Simulation summary

| Crystal | Symmetry | System | Theory | Remark | Surface energy σ [J m⁻²] |
|---|---|---|---|---|---|
| ZrTa2C2 | Immm | (010) surface | r2SCAN meta-GGA | - | 2.29 |
| La17TmSc6O36 | P1 | (01-1) surface | r2SCAN meta-GGA | may be polar | 1.14 |